Computed values

compound; symmetry; system; method; E_vac − E_VBM [eV]
Ba1 Ga1 Li1 P2; No. 12; (001) surface, slab thickness = 8.3 Å; DFT (r2SCAN); 3.17
La1 Mn1 O6 Sb1; No. 149; (112̄0) surface, slab thickness = 7.7 Å; TASK; 6.17